Calculated properties

crystal & symmetry & case & theory & remark & A$_{iso}$(¹³C) [MHz] & b(¹³C) (where A∥ = a + 2b) [MHz] & site spin magnetisation (Voronoi-cell integration) [electrons] & PAW-sphere s spin population of the atom [electrons] & p contribution to the site's PAW-sphere spin magnetisation [electrons] \\
\hline
4H-SiC & P63mc & vacancy of C next to a vacancy of Si, 4H polytype, charge -3, spin 1/2, on the hexagonal site of C and the quasi-cubic site of Si, about Cs symmetry, nucleus: C with 4 Si at 1.87 to 1.90 Å, 4.82 Å from the atom with the most spin, mean of 2 alike & HSE06 & - & 29.0 & 3.05 & 0.035 & 0.004 & 0.015 \\
diamond (C) & - & complex of a monovacancy and the H interstitial, charge 0, spin 3/2, about C3v symmetry, nucleus: C with 4 C at 1.49 to 1.55 Å, 1.49 Å from the atom with the most spin, mean of 6 alike & HSE06 & a state with opposed spins is lower; not HSE06's ground state & -7.15 & 0.80 & 0.001 & -0.003 & -0.011 \\